Computed values

MgO (Fm-3m), B on Mg's site next to interstitial H, charge +1, spin 1/2, about Cs symmetry, nucleus: Mg with 6 O at 2.07 to 2.12 Å, 4.69 Å from the atom with the most spin by PBEsol on HSE06 geometries (remark: this charge is never the stable one) → CQ(²⁵Mg) 2.74 MHz, spin density integrated over the atom's Voronoi cell 0.015 electrons
cubic In2O3, complex formed by substitutional magnesium on the indium site and substitutional titanium on the indium site (Mg_In–Ti_In), charge +1, spin 1/2, on the In site with 6 O at a mean 2.18 Å and the In site with 6 O at a mean 2.19 Å, about C1 symmetry, nucleus: Mg with 6 O at 2.07 to 2.48 Å, part of the defect, 2.48 Å from the atom with the most spin by DD-PBE0 on HSE06 geometries (remark: a lower, rearranged state exists) → CQ(²⁵Mg) 7.57 MHz, spin density integrated over the atom's Voronoi cell -0.002 electrons
corundum (Al2O3), complex formed by substitutional magnesium on the aluminum site and substitutional zinc on the aluminum site (Mg_Al–Zn_Al), charge +1, spin 3/2, about C1 symmetry, nucleus: Mg with 6 O at 1.93 to 2.33 Å, part of the defect, 2.33 Å from the atom with the most spin by DD-PBE0 on HSE06 geometries → CQ(²⁵Mg) 12.7 MHz, spin density integrated over the atom's Voronoi cell 0.005 electrons